[PET-OMAD-S (machine-learned potential)] Hf-Rh-Pd-Ag compound HfRhPdAg [Pmmm]: volume = 15.7 Å³/atom
[DFT-HSE06] USbSe [P4/nmm] (remark: doubtful: it includes the strain energy of another functional's geometry): formation energy = -1.33 eV/atom
[SevenNet-0 (machine-learned potential)] Co-Ni compound Co2Ni [Pnma]: formation energy = 0.02 eV/atom
[rSCAN] AgCu [R-3m]: calculated band gap = 0.00 eV
[PBEsol+DMFT] Fe-Co-Pt-Ni compound Fe2Co2PtNi [P6mm], superlattice with 1/1 periodicity: largest lasting moment of a d shell in the paramagnet = 1.984 μB, largest instantaneous moment of a d shell = 2.464 μB
[DFT-PBEsol] Ta-Fe-Ni compound Ta3FeNi [Cmmm], superlattice with 1/1 periodicity: calculated band gap = 0.00 eV
[PET-OMat-S (machine-learned potential)] Zn2SnPbPBi2Sb [P1], superlattice with 2/2 periodicity: volume = 32.3 Å³/atom
[MACE-MPA-0 (machine-learned potential)] Li-Mg-Ir-Sn compound LiMgIr4Sn4 [P2_1/m], superlattice with 2/2 periodicity: volume = 18.8 Å³/atom
[DFT-HSE06] Hf2SiGeO8 [I-4m2], 1 + 1 superlattice: mean electron effective mass = 0.56 m_e
[DFT-HSE06] tantalum tungsten arsenide TaWAs2 [P2_1/c], superlattice with 2/2 periodicity: calculated band gap = 0.00 eV
[DFT-r2SCAN] Zn2Ga2O5 [R3m]: mean electron effective mass = 0.23 m_e
[DFT-r2SCAN] W-Co-Ir compound W2Co5Ir5 [Pmmm], superlattice with 1/1 periodicity: density of states within about 0.4 eV of the Fermi level = 0.903 states/eV per atom, spin polarisation near the Fermi level = -14.62 %, largest spin moment on one atom = 1.369 μB
[PET-OMat-S (machine-learned potential)] Cu-Ni-Sn compound Cu3Ni3Sn2 [P-6m2], superlattice with 1/1 periodicity: shear modulus (Hill average) = 44.32 GPa, Young's modulus (Hill average) = 120.0 GPa, highest zone-centre vibration of the computed cell = 237.3 cm⁻¹, Poisson's ratio (Hill average) = 0.354, longitudinal speed of sound in a polycrystal = 4.607 km/s, transverse speed of sound in a polycrystal = 2.192 km/s
[PBEsol+DMFT] MoWFe2Pt4 [P4/mmm], 2 + 2 superlattice: calculated band gap = 0.00 eV
[PET-OMat-S (machine-learned potential)] Sc-Fe-Co-Al compound Sc2Fe2CoAl [C2/m]: shear modulus (Hill average) = 52.52 GPa, Young's modulus (Hill average) = 135.3 GPa, highest zone-centre vibration of the computed cell = 402.9 cm⁻¹, Poisson's ratio (Hill average) = 0.288, longitudinal speed of sound in a polycrystal = 5.726 km/s, transverse speed of sound in a polycrystal = 3.125 km/s
[DFT-PBEsol] MgCdCo2Ni2In2 [P-4m2], 1 + 1 superlattice: formation energy = 0.01 eV/atom
[GW (G0W0 from r2SCAN)] lanthanum selenide La2Se3 [P2_1/m]: calculated band gap = 1.50 eV; vs lab value: La2Se3 (I-43d): band gap 2.3 eV
[DFT-HSE06] Ti-Ag-Au compound Ti2AgAu [P2/m], superlattice with 4/4 periodicity: volume = 17.1 Å³/atom
[DFT-r2SCAN] Mo-W-Rh-Co compound MoWRhCo [Pmmm], superlattice with 2/2 periodicity: formation energy = 0.01 eV/atom
[DFT-PBEsol] Hf-Sn compound HfSn2 [Cmcm]: volume = 22.1 Å³/atom
[WC] scandium indium niobium oxide ScInNb2O8 [P2_1], superlattice with 2/2 periodicity: calculated band gap = 2.33 eV
[r2SCAN+D3(BJ)] Pt2TeSeS2 [P3m1], superlattice with 2/2 periodicity: volume = 20.2 Å³/atom
[SOGGA11] Zr-Co-Ga compound Zr4Co3Ga [P4/mmm]: density of states within about 0.4 eV of the Fermi level = 1.008 states/eV per atom, spin polarisation near the Fermi level = -2.35 %, largest spin moment on one atom = 0.691 μB
[DFT-PBEsol] Ti-Ta-Cu compound TiTaCu [P4/nmm]: volume = 15.1 Å³/atom